Computed values

crystal  symmetry  system  method  remark  result
SiC  #186  As on C's site at the stacking fault (4,1) on (0001), 4H polytype, Zhdanov notation read towards the Si face, charge state +1  HSE06 on r²SCAN geometries (VASP)  not checked against measurements; uncertain by about 0.005 eV from the potential step across the fault  segregation energy (on the site nearest the fault plane, negative if bound, from the bulk's hexagonal site, from the side of the polar fault on which the guest's energy is lower) 0.103 eV; segregation energy (on the lowest site near the fault, negative if bound, from the bulk's hexagonal site, from the side of the polar fault on which the guest's energy is lower) -0.006 eV
Ru  P63/mmc  Ti on Ru's site at the I2 stacking fault on (0001)  PBEsol on r²SCAN geometries  not checked against measurements  segregation energy (on the site nearest the fault plane, negative if bound) -0.241 eV
NiAl  Pm-3m  Pd on Al's site at the antiphase boundary on (112), with a shift of 1/2[11-1]  RPBE on r²SCAN geometries  not checked against measurements  segregation energy (on the site nearest the fault plane, negative if bound) -0.649 eV
InAs (indium arsenide)  #216  P on As's site at the intrinsic stacking fault on (111), charge state 0  r²SCAN (VASP)  not checked against measurements  segregation energy (on the site nearest the fault plane, negative if bound) 0.000 eV; segregation energy (on the lowest site near the fault, negative if bound) -0.001 eV